Computed values

- Hf8AgZn3 in P4/mmm: r2SCAN meta-GGA reflectance (450 nm) 56 %, reflectance (550 nm) 52 %, reflectance (633 nm) 50 %, reflectance (650 nm) 51 %
- La3Co2Sn3 in C2/m: r2SCAN meta-GGA largest spin moment within a sphere 0.56 μB
- La6PtBr10 in P-1: r2SCAN+rVV10 electrons per atom (filled shells, La 5d) 1.8, band centre from the valence band top (filled shells, La 5d) -3.23 eV, electrons per atom (filled shells, La 4f) 0.2, band centre from the valence band top (filled shells, La 4f) -3.16 eV, electrons per atom (filled shells, Pt 5d) 8.5, band centre from the valence band top (filled shells, Pt 5d) -3.82 eV
- Ni3Se4O10Cl2 in C2/m: r2SCAN+U calculated least direct gap slope with log volume -2.51 eV, log moment slope with log volume 0.01, hydrostatic bulk modulus 45.9 GPa